Computed values

formula, symmetry, system, method, remark, total spin population on the As atoms [electrons], total spin population on the Ga atoms [electrons], total spin population on the O atoms [electrons], total spin population on the Si atoms [electrons]
zincblende gallium arsenide, "F-43m, No. 216", "pair made of substitutional O on the As site and substitutional Si on the Ga site, charge +1, spin 1/2, about C1 symmetry", HSE, this charge is never the stable one, 0.28, 0.63, 0.07, 0.01